* Pr$_2$O$_2$Se (space group P-3m1, No. 164): r2SCAN bulk modulus 105 GPa
* RuMnCrGe (space group F-43m, No. 216): r2SCAN bulk modulus 164 GPa